| formula | space group | method | formation enthalpy [eV atom⁻¹] |
|---|---|---|---|
| FeIr4Mg3 | P4/mmm | LDA | -0.20 |